First-principles data

hybrid DFT (HSE06) predicts that the ordered Ga$_{0.75}$Al$_{0.25}$P$_{0.25}$As$_{0.75}$ (11-20) surface (space group P3m1, trigonal) (t$_{film}$ = 5.9 Å) has a valence band maximum below the vacuum level of 5.9 eV.

r2SCAN+D3(BJ)-ATM predicts that the (110) surface of BaI2O6 (space group C2/c) (12.3 Å film) has a valence band maximum below the vacuum level of 6.6 eV.

SG4 predicts that a 2D slab of TlAsS$_{2}$ (space group P-1, triclinic) (1L) has a valence band maximum below the vacuum level of 4.8 eV.

DFT-PBEsol predicts that the ordered Cd$_{0.5}$Hg$_{0.5}$Se (010) surface (space group Cm, monoclinic) (t$_{film}$ = 4.3 Å) has a valence band maximum below the vacuum level of 5.5 eV.

hybrid DFT (HSE06) gives the barium cobaltite (100) surface (space group Cmcm, orthorhombic) (t$_{film}$ = 5.7 Å) a valence band maximum below the vacuum level of 5.0 eV.

DFT (r2SCAN) gives the ordered AgIn$_{0.5}$Ga$_{0.5}$Te$_{2}$ (100) surface (space group I-42m, tetragonal) (t$_{film}$ = 9.4 Å) a valence band maximum below the vacuum level of 4.9 eV.

hybrid DFT (HSE06) predicts that a 2D slab of germanium diiodide (space group P-3m1, trigonal) (1L) has a valence band maximum below the vacuum level of 6.3 eV.

DFT (r2SCAN) predicts that the (001) surface of Na2HgF4 (space group C2/m) (15.3 Å film) has a valence band maximum below the vacuum level of 6.9 eV.

HSE12s predicts that the ZrCu$_{2}$Na$_{2}$S$_{4}$ (010) surface (space group C2/m, monoclinic) (t$_{film}$ = 3.7 Å) has a valence band maximum below the vacuum level of 5.9 eV.

PBEsol+D3 predicts that a 2D slab of ordered In$_{0.75}$Ga$_{0.25}$Se (space group Pm, monoclinic) (1L) (remark: doubtful) has a valence band maximum below the vacuum level of 6.0 eV.

DFT (r2SCAN) predicts that $\mathrm{S_{Sb}}$ in a sheet of SbSeO (substitution level 1/10) (remark: doubtful) has a valence band maximum below the vacuum level of 5.1 eV.

hybrid DFT (HSE06) predicts that the TiSiC$_{2}$ (11-20) surface (space group P3m1, trigonal) (t$_{film}$ = 9.7 Å) has a valence band maximum below the vacuum level of 4.6 eV.